Simulation summary

Compound  Space group  Case  Theory  Remark  Result
Fr₂HgF₂Cl₂  I4/mmm, no. 139  (100) facet, film 7.4 angstroms in thickness  HISS  doubtful: it includes the strain energy of another functional's geometry  γ_surf 0.19 J/m^2
Hf5PtZn4  P4/mmm  Hg substituting for Zn (next to 8 Hf, 1 Pt and 5 Zn), 1 in 16  SevenNet-0 (machine-learned potential)  doubtful: it relaxed to a cell whose proportions differ from the given one's by over 8%  ΔE_sub 0.61 eV
LaH₂I  R-3m, no. 166  two-dimensional crystal, thickness 1 layer  rVV10  -  formation energy -1.09 eV/atom
SnGe14Si  P3m1  neutral Si-on-Sn antisite, 64-atom cell, from the pure elements  PET-OMat-S (machine-learned potential)  -  E_f -0.24 eV
CsGaSe₂ (cesium gallium selenide)  C2/c, no. 15  Sn on the Ga site, 1-in-8 replacement  GGA-PBEsol  doubtful  ΔE_sub 1.41 eV
intermetallic Hf₄InSn  P4/mcc, no. 124  (101) facet, film 8.6 angstroms in thickness  HSE  -  DOS within ~0.2 eV of EF 0.542 states/eV per atom
CrAlF₆ (chromium aluminum fluoride)  R-3, no. 148  (11-20) facet, film 5.0 angstroms in thickness  r2SCAN+rVV10  -  ionization potential 8.42 eV
H₂CdO₂  Cm, no. 8  Ag on the Cd site, 1-in-6 replacement  r²SCAN  -  a-axis length 6.593 Å; b lattice parameter 10.16 Å; unit-cell parameter c 3.397 Å; relative change in volume per atom -0.607 %
Rb₂MnSe₂ (rubidium manganese selenide)  Ibam, no. 72  Fe on the Mn site, 1-in-6 replacement  BEEF-vdW  not the ground state  total spin magnetic moment of the cell 29 μ_B; largest single-site spin moment (m_max) 4.267 μ_B
YIr₂GaSi (yttrium iridium gallium silicide)  P4/nmm, no. 129  Sc on the Y site, 1-in-8 replacement  r²SCAN  -  DOS within ~0.4 eV of EF 0.406 states/eV per atom
intermetallic VMo₄Ir₅  P4/mmm, no. 123  (110) facet, film 3.9 angstroms in thickness  GGA-PBEsol  -  γ_surf 3.26 J/m^2
TaMoRu₂Ni₂Si₆  Cm, no. 8  -  MACE-MPA-0 (machine-learned potential)  -  bulk modulus B0 166 GPa
intermetallic PtCo₃Rh₂Al₆  Amm2, no. 38  -  PBEsol+DMFT  -  largest screened d-shell local moment in the paramagnetic phase 0.415 μ_B; highest instantaneous on-site magnetic moment of the d electrons 1.388 μ_B; mass enhancement factor 1.581
LaCrCl5F  I4mm  -  r²SCAN  -  magnetic moment per atom 0.38 Bohr magnetons per atom
L10 PtMn  -  W on the Mn site, 1-in-16 replacement  GGA-PBEsol  not the ground state  a-axis length 2.807 Å; unit-cell parameter c 3.625 Å; avg. dopant–NN distance (12 neighbors) 2.712 Å; relative change in volume per atom -0.882 %
MnPt3O8  -  Sb substituting for Pt in a sheet, 1 in 9  HISS  doubtful: the cell may not be fully relaxed  ionization potential 7.91 eV